a pair of neutral Mg and S atoms in vacuum (lowest-energy electronic solution found, head-on encounter, energy as ECM) was studied in scalar-relativistic MP2 (remark: not checked against measurements), where its distance of closest approach (at 1 eV) equals 1.664 Å, its distance of closest approach (at 3 eV) equals 1.578 Å, its distance of closest approach (at 10 eV) equals 1.396 Å, its distance of closest approach (at 30 eV) equals 1.135 Å, its distance of closest approach (at 100 eV) equals 0.824 Å and its distance of closest approach (at 300 eV) equals 0.601 Å.
Within HSE06 on r²SCAN+rVV10 geometries, tetragonal (P42/nmc) Hf0.25Zr0.75O2 with uncompensated vacancies on 3.12% of the O sites (stress-free, one quasi-random Zr24Hf8O62 cell) (remark: not checked against measurements) is found to have a computed band gap (counting any defect levels) of 1.93 eV.
the gas-phase reaction La(iPr)3 → LaH(iPr)2 + propene was studied in ωB97M(2)//PBE0-D3(BJ) (remark: not checked against measurements), where its reaction enthalpy at 298 K equals 111.7 kJ/mol.
gaseous InH3(CO)⁺ (doublet, in loosely held pieces, cation of: carbonyltrihydridoindium) was studied in ωB97X-D3(BJ), where its zero-point energy equals 0.574 eV, its lowest harmonic wavenumber equals 120 cm-1 and its highest harmonic wavenumber equals 2337 cm-1.
The etch step (*N)SiF3 + NH3(g) → *NH + SiF3(NH2)(g) (NH3 breaking the last Si-N back bond; once the site has reacted with 2 HF) on β-Si₃N₄(0001) surface with 6.0 NH₂ and 6.0 NH groups per nm² (1.50 nm² slab cell) was studied in r²SCAN+rVV10 (remark: the saddle covers only a later part of the step), where its Bader charge of the reacting Si atom at the transition state equals 3.32 e and its Bader charge of the reacting H atom at the transition state equals 0.48 e.
The Naᵢ defect in alpha-quartz silica (total magnetic moment 0 μB for q = +1 and 1 μB for q = 0) was studied in DD-r²SCAN (remark: one charge is never the lowest (negative U); one vibration describes it poorly; from an extrapolated curve; such barriers missed their lab check, and real ones can be far lower), where its classical capture barrier from the configuration-coordinate curves (electron capture at charge +1) equals 0.42 eV, its Marcus capture barrier (electron capture at charge +1) equals 0.35 eV and its Marcus capture barrier (hole capture at charge 0) equals 2.23 eV.
AlN in the flat-layer P6_3/mmc-type hexagonal structure (planarity imposed), 16.7% of cation sites occupied by Y (in-plane cell vectors of the wurtzite phase's (0001) plane scaled by +1% biaxial strain, one special quasi-random Al₄₀Y₈N₄₈ cell) was studied in r²SCAN+rVV10, where its volume per cation site equals 21.10 Å³, its c/a ratio equals 1.412 and its mean in-plane stress (positive if tensile) equals -19.6 GPa.
oxygen vacancy in amorphous InGaZnO₄ (cooling rate 3 K/ps) was studied in DD-PBE0 (remark: a learned potential made the glass; not checked against measurements), where its standard deviation over samples of the long-range migration barrier from the deepest site (charge +2) equals 0.23 eV.
Within r²SCAN with semicore states, a Zn atom (bonded to 4 O at 1.86 to 2.05 Å) in amorphous multicomponent oxide with In, Ga and Zn cations in a mole ratio of 3:1:2 (sample 3, generated by quenching, no defect introduced) (remark: such values missed their lab check; a learned potential made the glass) is found to have a quadrupole coupling C_Q of ⁶⁷Zn of -27.0 MHz.
Within RPBE, the Siᵢ defect in dihafnium silicide (No. 140) (remark: the same calculation in r2SCAN missed its lab check on diffusion in compounds) is found to have a migration barrier (along c) of 0.39 eV and an activation energy of diffusion, formation plus migration (along c, stoichiometric crystal at 300 °C) of 4.76 eV.
Within HSE06 ΔSCF on r²SCAN+rVV10 geometries, a C atom (bonded to 3 H and C; one of 3 alike) of intact adsorbed tBuCOOH on a-Al₂O₃ functionalized with OH at 7.2 groups/nm² (coverage = 0.90/nm2) (remark: one small patch, and a learned potential made the glass; the surface is metastable, as it has a lower form) is found to have a core-level C 1s binding energy (from the vacuum level of the adsorbate-free surface, calibrated to one measured line) of 290.47 eV.
Within rev-vdW-DF2, the band of the antisymmetric Si-H stretch of SiH3 bonded to Si (one mode per cell) at the reacting site after the step Si2H6(g) → Si2H5* + H* (at two bonded surface atoms (bare Si and bare Si)) on otherwise H-terminated Si(110) (1.3 nm² per periodic cell) (remark: the product may have lower forms) is found to have a harmonic wavenumber of 2155 cm-1.
Within binary-encounter-Bethe (BEB) theory on Hartree-Fock orbitals with an ωB97M-V threshold, gaseous Co(PF3)3 (name: tris(trifluorophosphine)cobalt) (remark: not checked against measurements; Hartree-Fock's electronic state may differ from DFT's) is found to have an electron-impact ionization rate coefficient (Maxwellian electrons, kT = 2 eV) of 2.7e-16 m³/s, an electron-impact ionization rate coefficient (Maxwellian electrons, kT = 3 eV) of 1.7e-15 m³/s, an electron-impact ionization rate coefficient (Maxwellian electrons, kT = 5 eV) of 1.1e-14 m³/s and an electron-impact ionization rate coefficient (Maxwellian electrons, kT = 10 eV) of 7.2e-14 m³/s.
Within r²SCAN+rVV10, P21/c HfO₂ with 9.38% of the cations replaced by Ba, charge-balanced by O vacancies at 4.69% site concentration (zero stress, one Hf₂₉Ba₃O₆₁ special quasirandom structure (SQS)) is found to have a mean Born effective charge of Ba of 2.87 e, a mean Born effective charge of Hf of 5.08 e and a mean Born effective charge of O of -2.56 e.
The Er_Si defect in zinc blende Ge₀.₅Si₀.₅ (No. 216) was studied in HSE06, where its distance from the Er atom to its nearest neighbour, Ge (charge +1) equals 2.69 Å, its displacement of the Er atom from the lattice site (charge +1) equals 1.04 Å, its distance from the Er atom to its nearest neighbour, Ge (charge 0) equals 2.69 Å, its displacement of the Er atom from the lattice site (charge 0) equals 0.99 Å, its distance from the Er atom to its nearest neighbour, Ge (charge -1) equals 2.75 Å and its displacement of the Er atom from the lattice site (charge -1) equals 1.05 Å.
the reaction Mo((CH3)3CN)2(N(CH3)2)* → Mo((CH3)3CN)(N(CH3)2)* + (CH3)3CN* on Mo(111) was studied in harmonic transition-state theory on optB88-vdW//rev-vdW-DF2 (remark: the same calculation in rev-vdW-DF2 missed its lab check on barriers), where its log10 of the forward rate constant in s⁻¹ (200 °C) equals 9.8, its log10 of the forward rate constant in s⁻¹ (300 °C) equals 10.3, its log10 of the forward rate constant in s⁻¹ (400 °C) equals 10.7 and its log10 of the backward rate constant in s⁻¹ (300 °C, per site at unit coverages) equals 5.3.
wurtzite ZnO doped with 25% Be on the cation sites ((0001)-oriented film at 0% biaxial strain, single Zn₃₆Be₁₂O₄₈ special quasirandom structure) was studied in r²SCAN+rVV10, where its density equals 5.436 g/cm³, its effective polar phonon frequency (perpendicular to c) equals 456 cm-1 and its effective polar phonon frequency (along c) equals 421 cm-1.
The etch step *WOCl + *Cl → WOCl2(g) (the W is an adatom, and takes Cl from the terrace) on W(110) with 0.9×10¹⁴ Cl/cm² on its terrace (1.13 nm² slab cell) was studied in transition-state theory on rev-vdW-DF2//r²SCAN+rVV10 (remark: not checked against measurements; a higher saddle may lie on the way; a lower path may exist; the products lie above the transition state), where its log10 of the rate constant of crossing the barrier in s⁻¹ (25 °C) equals -8.5, its log10 of the rate constant of crossing the barrier in s⁻¹ (250 °C) equals 0.8 and its log10 of the rate constant of crossing the barrier in s⁻¹ (600 °C) equals 5.7.
Within rev-vdW-DF2//r²SCAN+rVV10, the reaction HfCp(NMe2)3 → Hf(C5H5)(NMe2)2* + NMe2* (HfCp(NMe2)3 = (cyclopentadienyl)tris(dimethylamido)hafnium) at a full inhibitor layer of ethanol (bound by EtOH → C2H5O* + ½ H2; 4.7 per nm²) on clean Cu(111) surface (in-plane cell area 1.48 nm²) (remark: not checked against measurements; a surface atom is drawn up, over an unknown barrier; an unconfirmed saddle; includes a rearrangement of the surface; the inhibitors move aside, over an unknown barrier) is found to have a transition-state energy (relative to the separated reactants) of 0.83 eV, an activation barrier (from the adsorbed state) of 1.25 eV and a shift of the transition-state energy by the inhibitor (inhibited less uninhibited surface, each at its best site) of 1.02 eV.
gaseous HiPr-fmd (name: N,N'-diisopropylformamidine) was studied in PBE0-D3(BJ)//ωB97X-D3(BJ), where its vertical ionization energy equals 8.01 eV and its adiabatic ionization energy equals 7.70 eV.
the gas-phase electron-impact dissociative ionization GeFBr + e⁻ → Br⁺ + GeF + 2e⁻ was studied in B2GP-PLYP-D3(BJ)//ωB97X-D3(BJ) (remark: not checked against measurements), where its thermochemical threshold energy at 0 K equals 15.27 eV.
Within PBE0-D3(BJ)/SMD//B3LYP-D4, Si–H bond scission by HF(aq) in the SiH(SiH₃)₂–H cluster model of Si (3 additional explicit water molecules, 1 M etchant, associative mechanism) (remark: this method missed its lab check; in ωB97M-V/SMD it lies below a neighboring minimum, so is no barrier from that side) is found to have a Gibbs energy of the second transition state relative to the separated reactants (Si-H breaks and H transfer, 25 °C) of 76.0 kJ/mol.
the gas-phase reaction BCl2(StBu) → BCl2(SH) + Me2C=CH2 was studied in ωB97M(2)//PBE0-D3(BJ) (remark: not checked against measurements), where its activation enthalpy at 298 K (one step) equals 223.4 kJ/mol.
one Au atom on a free-standing graphene monolayer with a divacancy and 4 substitutional O at its rim was studied in r²SCAN+rVV10 (remark: this method missed its lab check), where its binding energy (at its deepest site, against the free atom, positive if bound) equals 1.10 eV, its energy relative to the free atom (at the transition state for passing through) equals 1.34 eV, its energy relative to bulk Au (at its deepest site) equals 2.71 eV, its energy relative to bulk Au (at the transition state for passing through) equals 5.15 eV, its energy relative to an adatom on the pristine sheet (at its deepest site) equals -0.60 eV and its energy relative to an adatom on the pristine sheet (at the transition state for passing through) equals 1.84 eV.